Computed values

Crystal  Symmetry  Method  Formation enthalpy [eV per atom]
MnMoO3(SeO3)·H2O  P-1  r2SCAN+U  -1.53
orthorhombic Pd8Al2Ge  Immm, #71  r2SCAN  -0.56
triclinic C12H12BrIO2  P-1, #2  r2SCAN+rVV10  -0.13
LiMnIrH6  F-43m  r2SCAN  -0.34
SrSn2Sb2  R-3m  r2SCAN+rVV10  -0.51
Pd8BAs2  C2/m  r2SCAN  -0.26
Zn2InAsO6  C2/c  r2SCAN  -1.57
orthorhombic Li5NiF8  Cmmm, #65  r2SCAN+U  -2.80
tetragonal Ta2FeRh  P4/mmm, #123  r2SCAN  -0.21
orthorhombic Nb4CoPt3  Pmm2, #25  r2SCAN  -0.50
monoclinic Tl2Tb2HfS6  C2/m, #12  r2SCAN+rVV10  -1.74
rhombohedral ScCuAu4Zn2  R-3m, #166  r2SCAN  -0.38